Simulation summary

formula; symmetry; functional; phonon cutoff frequency [1/cm]; highest LO phonon frequency at Γ [1/cm]; mean phonon frequency [1/cm]; Debye temperature from the mean lattice vibrational frequency [K]; largest frequency gap in the phonon band structure [1/cm]; energy of zero-point lattice vibrations [meV/atom]
Ba₃B₆O₁₁(OH)₂; Pc; r2SCAN; 3437; 3437; 662; 1269; 1599; 123.0